Task: estimate the r2SCAN0 result for PbSiO3 (P2/c).
Answer: electronic contribution to the dielectric constant 3.40, minimum optical phonon frequency at q = 0 28 cm-1 and maximum zone-center phonon frequency with LO-TO splitting 1164 cm-1

Task: estimate the DFT (r2SCAN) result for the (01-12) surface of Mg3Ga2S6 (R3).
Answer: surface energy per unit area 0.58 J m-2

Q: What does r2SCAN's bands fitted to HSE06's (with spin-orbit coupling) give for ordered AlSb0.5As0.5 (I-42d)?
A: The band gap used in the calculation (HSE06 with spin-orbit coupling) is 1.68 eV.

Q: What does DFT (r2SCAN) give for Zr4AsTe5 (C2/m)?
A: The magnetic moment per atom is 0.00 Bohr magnetons per atom.